DFT results

A neutral Si atom on C's site in H-covered (111) surface of diamond (0.88 nm² supercell) was studied in ωB97M-V//r2SCAN+rVV10 (remark: r2SCAN+rVV10 missed its lab check), where its segregation energy from the eighth atomic layer to the top atomic layer (negative if favourable) equals -1.66 eV, its segregation energy from the eighth atomic layer to the second atomic layer (negative if favourable) equals -1.35 eV, its segregation energy from the eighth atomic layer to the third atomic layer (negative if favourable) equals -0.49 eV and its segregation energy from the eighth atomic layer to the fourth atomic layer (negative if favourable) equals -0.10 eV.